{"compound": "GaInZnO4", "space_group": "R3m, No. 160", "system": "As_In defect, ordered structure, neutral charge state, defect concentration 1×10²⁰ cm⁻³", "method": "r²SCAN + T-matrix and Boltzmann transport", "remark": "this method missed its lab check; the real, disordered material conducts heat much less well", "κ_lat perpendicular to c at 300 K [W/m-K]": 22.3, "lattice thermal conductivity along the c axis at 300 K [W/m-K]": 17.7}
{"compound": "diamond (C)", "system": "Zn_C defect, 1×10²⁰ cm⁻³ of defects in the -2 charge state, neglecting phonon-carrier scattering", "method": "r²SCAN + T-matrix and Boltzmann transport", "remark": "this method missed its lab check on dopants that give free carriers", "lattice thermal conductivity κ_L at 300 K in the mass-only approximation for defect scattering [W/m-K]": 630, "κ_lat at 300 K with the defect modeled as a pure force-constant perturbation [W/m-K]": 969}
{"compound": "diamond cubic Si", "space_group": "Fd-3m", "system": "Sb on Si's site, charge +1, no free-carrier scattering, 1e20 defects/cm³", "method": "r²SCAN + T-matrix and Boltzmann transport", "remark": "this method missed its lab check on dopants that give free carriers", "lattice thermal conductivity κ_L at 300 K in the mass-only approximation for defect scattering [W/m-K]": 75.3, "κ_lat at 300 K with the defect modeled as a pure force-constant perturbation [W/m-K]": 151}
{"compound": "zincblende BAs", "system": "O_i defect, neutral charge state", "method": "HSE06 (partly with r²SCAN force constants) + T-matrix and Boltzmann transport", "remark": "the same calculation in r2SCAN missed its lab check; from a small supercell, whose images affect the defect strongly; rough, as an atom is too loosely held to be harmonic", "lattice contribution to the thermal conductivity at 300 K with 1 × 10¹⁷ defects per cm³ [W/m-K]": 1600, "lattice thermal conductivity at 300 K for a defect concentration of 1 × 10¹⁸ cm⁻³ [W/m-K]": 1440, "κ_ph (T = 300 K, n_def = 1 × 10¹⁹ cm⁻³) [W/m-K]": 778, "lattice thermal conductivity at 300 K for a defect concentration of 1 × 10²⁰ cm⁻³ [W/m-K]": 227, "κ_L at 300 K with 1 × 10²¹ defects/cm³ [W/m-K]": 81.4}
{"compound": "wurtzite BeO", "system": "Ga_Be defect, +1 charge state, 1 × 10²⁰ defects per cm³, excluding scattering by free carriers, isotropic average", "method": "PBEsol (partly with r²SCAN force constants) + T-matrix and Boltzmann transport", "remark": "the same calculation in r2SCAN missed its lab check on dopants that give free carriers", "lattice thermal conductivity κ_L at 300 K in the mass-only approximation for defect scattering [W/m-K]": 192}
{"compound": "α-Ge", "system": "S_Ge defect, neutral charge state", "method": "HSE06 (partly with r²SCAN force constants) + T-matrix and Boltzmann transport", "remark": "the same calculation in r2SCAN missed its lab check; rough, as its electronic state depends on the k-points; the force constants are rough", "lattice contribution to the thermal conductivity at 300 K with 1 × 10¹⁷ defects per cm³ [W/m-K]": 66.4, "lattice thermal conductivity at 300 K for a defect concentration of 1 × 10¹⁸ cm⁻³ [W/m-K]": 65.3, "κ_ph (T = 300 K, n_def = 1 × 10¹⁹ cm⁻³) [W/m-K]": 57.6, "lattice thermal conductivity at 300 K for a defect concentration of 1 × 10²⁰ cm⁻³ [W/m-K]": 34.5, "κ_L at 300 K with 1 × 10²¹ defects/cm³ [W/m-K]": 12.0}
{"compound": "rutile SnO2", "system": "Ta_Sn defect, +1 charge state, 1 × 10²⁰ defects per cm³, excluding scattering by free carriers, isotropic average", "method": "r²SCAN + T-matrix and Boltzmann transport", "remark": "this method missed its lab check on dopants that give free carriers", "lattice thermal conductivity κ_L at 300 K in the mass-only approximation for defect scattering [W/m-K]": 42.4}
{"compound": "alpha-Ga2O3", "system": "P_Ga defect, 1×10²⁰ cm⁻³ of defects in the +2 charge state, neglecting phonon-carrier scattering", "method": "HSE06 (partly with r²SCAN force constants) + T-matrix and Boltzmann transport", "remark": "the same calculation in r2SCAN missed its lab check on dopants that give free carriers; the defect's scattering is probably a little low", "κ_lat perpendicular to c at 300 K [W/m-K]": 13.0, "lattice thermal conductivity along the c axis at 300 K [W/m-K]": 14.3}
{"compound": "3C-SiC", "space_group": "F-43m, No. 216", "system": "Ta_i defect, charge state +3, free-carrier scattering neglected", "method": "PBEsol (partly with r²SCAN force constants) + T-matrix and Boltzmann transport", "remark": "the same calculation in r2SCAN missed its lab check on dopants that give free carriers; the defect's scattering is probably a little low; may not be converged in the phonon mesh; rough, as it's largely extrapolated to long waves; from a small supercell, whose images affect the defect strongly; rough, as a distortion around the defect is nearly unstable", "κ_L at 300 K with 1 × 10²¹ defects/cm³ [W/m-K]": 26.8}
{"compound": "alpha-GaN", "system": "F_i defect, -1 charge state, 1 × 10²⁰ defects per cm³, excluding scattering by free carriers, isotropic average", "method": "r²SCAN + T-matrix and Boltzmann transport", "remark": "this method missed its lab check on dopants that give free carriers; the defect's scattering is probably a little low", "κ_ph at 300 K for a 20 nm phonon-boundary scattering length [W/m-K]": 18.4, "κ_ph at 300 K for a 100 nm phonon-boundary scattering length [W/m-K]": 45.5, "κ_ph at 300 K for a 1000 nm phonon-boundary scattering length [W/m-K]": 95.1}
{"compound": "zincblende GeSi", "system": "Cr_Ge defect, 1×10²⁰ neutral defects per cm³, each with 2 unpaired electrons, host modeled as ordered", "method": "r²SCAN + T-matrix and Boltzmann transport", "remark": "this method missed its lab check; leaves out scattering by the defect's spin or reorientation; the real, disordered material conducts heat much less well", "κ_ph at 300 K for a 20 nm phonon-boundary scattering length [W/m-K]": 8.08, "κ_ph at 300 K for a 100 nm phonon-boundary scattering length [W/m-K]": 17.1, "κ_ph at 300 K for a 1000 nm phonon-boundary scattering length [W/m-K]": 32.3}
{"compound": "c-In2O3", "system": "Co_In defect, In position of site symmetry S6, charge state 0, defect density 1E20/cm³", "method": "HSE06 (partly with r²SCAN force constants) + T-matrix and Boltzmann transport", "remark": "the same calculation in r2SCAN missed its lab check", "lattice thermal conductivity κ_L at 300 K in the mass-only approximation for defect scattering [W/m-K]": 12.5, "κ_lat at 300 K with the defect modeled as a pure force-constant perturbation [W/m-K]": 12.3}
{"compound": "α-Al2O3", "system": "Ge_Al defect, 1×10²⁰ cm⁻³ of defects in the -1 charge state, neglecting phonon-carrier scattering", "method": "r²SCAN + T-matrix and Boltzmann transport", "remark": "this method missed its lab check on dopants that give free carriers; the defect's scattering is probably a little low", "κ_lat perpendicular to c at 300 K [W/m-K]": 28.4, "lattice thermal conductivity along the c axis at 300 K [W/m-K]": 28.6}
{"compound": "zincblende GaAs", "space_group": "F-43m, No. 216", "system": "Au_Ga defect, 1×10²⁰ cm⁻³ of defects in the -2 charge state, neglecting phonon-carrier scattering", "method": "r²SCAN + T-matrix and Boltzmann transport", "remark": "this method missed its lab check on dopants that give free carriers; the defect's scattering is probably a little low", "κ_ph at 300 K for a 20 nm phonon-boundary scattering length [W/m-K]": 5.42, "κ_ph at 300 K for a 100 nm phonon-boundary scattering length [W/m-K]": 10.2, "κ_ph at 300 K for a 1000 nm phonon-boundary scattering length [W/m-K]": 15.7}
{"compound": "wurtzite InN", "system": "Zn_In defect, 1×10²⁰ cm⁻³ of defects in the -1 charge state, neglecting phonon-carrier scattering", "method": "PBEsol (partly with r²SCAN force constants) + T-matrix and Boltzmann transport", "remark": "the same calculation in r2SCAN missed its lab check on dopants that give free carriers; the defect's scattering is probably a little low; the host's gap nearly or wholly closes in this functional", "κ_lat perpendicular to c at 300 K [W/m-K]": 81.9, "lattice thermal conductivity along the c axis at 300 K [W/m-K]": 86.3}
{"compound": "wurtzite ZnO", "space_group": "P63mc", "system": "Ge on Zn's site, charge +2, no free-carrier scattering, averaged over directions", "method": "r²SCAN + T-matrix and Boltzmann transport", "remark": "this method missed its lab check on dopants that give free carriers; the defect's scattering is probably a little low", "lattice contribution to the thermal conductivity at 300 K with 1 × 10¹⁷ defects per cm³ [W/m-K]": 48.1, "lattice thermal conductivity at 300 K for a defect concentration of 1 × 10¹⁸ cm⁻³ [W/m-K]": 47.9, "κ_ph (T = 300 K, n_def = 1 × 10¹⁹ cm⁻³) [W/m-K]": 46.5, "lattice thermal conductivity at 300 K for a defect concentration of 1 × 10²⁰ cm⁻³ [W/m-K]": 37.2, "κ_L at 300 K with 1 × 10²¹ defects/cm³ [W/m-K]": 17.9}
{"compound": "zincblende InP", "space_group": "F-43m, No. 216", "system": "La_In defect, defect conc. 1E20/cm³, charge 0", "method": "r²SCAN + T-matrix and Boltzmann transport", "remark": "this method missed its lab check", "κ_ph at 300 K for a 20 nm phonon-boundary scattering length [W/m-K]": 3.71, "κ_ph at 300 K for a 100 nm phonon-boundary scattering length [W/m-K]": 7.64, "κ_ph at 300 K for a 1000 nm phonon-boundary scattering length [W/m-K]": 13.1}
{"compound": "beta-Si3N4", "space_group": "P63/m, No. 176", "system": "H_N defect, N position 2c on the triad axis, defect charge +2, n_defect = 1 × 10²⁰ cm⁻³, carrier–phonon scattering omitted, orientation-averaged", "method": "HSE06 (partly with r²SCAN force constants) + T-matrix and Boltzmann transport", "remark": "the same calculation in r2SCAN missed its lab check on dopants that give free carriers; this method makes the pure crystal's conductivity far too high; rough, as a distortion around the defect is nearly unstable", "lattice thermal conductivity κ_L at 300 K in the mass-only approximation for defect scattering [W/m-K]": 191}
{"compound": "cubic BP", "system": "As_i defect, 1×10²⁰ cm⁻³ of defects in the -1 charge state, neglecting phonon-carrier scattering", "method": "HSE06 (partly with r²SCAN force constants) + T-matrix and Boltzmann transport", "remark": "the same calculation in r2SCAN missed its lab check on dopants that give free carriers; from a small supercell, whose images affect the defect strongly", "κ_ph at 300 K for a 20 nm phonon-boundary scattering length [W/m-K]": 24.9, "κ_ph at 300 K for a 100 nm phonon-boundary scattering length [W/m-K]": 49.3, "κ_ph at 300 K for a 1000 nm phonon-boundary scattering length [W/m-K]": 75.6}
{"compound": "zincblende GaSb", "system": "Si_Sb defect, 1×10²⁰ cm⁻³ of defects in the -1 charge state, neglecting phonon-carrier scattering", "method": "PBEsol (partly with r²SCAN force constants) + T-matrix and Boltzmann transport", "remark": "the same calculation in r2SCAN missed its lab check on dopants that give free carriers; the defect's scattering is probably a little low; the host's gap nearly or wholly closes in this functional", "κ_ph at 300 K for a 20 nm phonon-boundary scattering length [W/m-K]": 3.51, "κ_ph at 300 K for a 100 nm phonon-boundary scattering length [W/m-K]": 7.33, "κ_ph at 300 K for a 1000 nm phonon-boundary scattering length [W/m-K]": 14.5}
{"compound": "wurtzite AlN", "space_group": "P63mc", "system": "interstitial Zn, charge +2, no free-carrier scattering, averaged over directions", "method": "r²SCAN + T-matrix and Boltzmann transport", "remark": "this method missed its lab check on dopants that give free carriers; the defect's scattering is probably a little low", "lattice contribution to the thermal conductivity at 300 K with 1 × 10¹⁷ defects per cm³ [W/m-K]": 343, "lattice thermal conductivity at 300 K for a defect concentration of 1 × 10¹⁸ cm⁻³ [W/m-K]": 330, "κ_ph (T = 300 K, n_def = 1 × 10¹⁹ cm⁻³) [W/m-K]": 262, "lattice thermal conductivity at 300 K for a defect concentration of 1 × 10²⁰ cm⁻³ [W/m-K]": 121, "κ_L at 300 K with 1 × 10²¹ defects/cm³ [W/m-K]": 38.3}
{"compound": "zincblende AlAs", "space_group": "F-43m, No. 216", "system": "Ga_Al defect, defect conc. 1E20/cm³, charge 0", "method": "r²SCAN + T-matrix and Boltzmann transport", "remark": "this method missed its lab check", "κ_ph at 300 K for a 20 nm phonon-boundary scattering length [W/m-K]": 8.42, "κ_ph at 300 K for a 100 nm phonon-boundary scattering length [W/m-K]": 20.4, "κ_ph at 300 K for a 1000 nm phonon-boundary scattering length [W/m-K]": 40.6}
{"compound": "cubic GaP", "system": "Mo_Ga defect, q = +1, S = 2/2, without phonon–carrier scattering, n_def = 1×10²⁰ cm⁻³", "method": "HSE06 (partly with r²SCAN force constants) + T-matrix and Boltzmann transport", "remark": "the same calculation in r2SCAN missed its lab check on dopants that give free carriers; leaves out scattering by the defect's spin or reorientation; from a small supercell, whose images affect the defect strongly", "lattice thermal conductivity κ_L at 300 K in the mass-only approximation for defect scattering [W/m-K]": 88.1}
{"compound": "MgO", "space_group": "Fm-3m", "system": "Fe on Mg's site, charge +1, 5 unpaired electrons, no free-carrier scattering, 1e20 defects/cm³", "method": "HSE06 (partly with r²SCAN force constants) + T-matrix and Boltzmann transport", "remark": "the same calculation in r2SCAN missed its lab check on dopants that give free carriers; leaves out scattering by the defect's spin or reorientation", "lattice thermal conductivity κ_L at 300 K in the mass-only approximation for defect scattering [W/m-K]": 47.9}
{"compound": "c-BN", "system": "H_i defect, 1×10²⁰ cm⁻³ of defects in the -1 charge state, neglecting phonon-carrier scattering", "method": "HSE06 (partly with r²SCAN force constants) + T-matrix and Boltzmann transport", "remark": "the same calculation in r2SCAN missed its lab check on dopants that give free carriers; the defect's scattering is probably a little low", "lattice thermal conductivity at 300 K with defect scattering from force-constant changes only (defect mass neglected) [W/m-K]": 475}